DFT results

cubic rhodium (space group Fm-3m, No. 225), random substitution of rhodium by zirconium, 2.9 per 100 lattice sites by PBEsol → typical Zr–Zr nearest-neighbor distance 4.19 angstrom, typical interatomic distance from zirconium to the closest rhodium atom 2.67 angstrom, typical Rh–Rh nearest-neighbor distance 2.65 angstrom